{"formula": "trigonal ZnMnCaF6", "sg": "P-31c, no. 163", "xc": "PBE+U", "largest atomic spin magnetic moment [μ_B]": 4.680}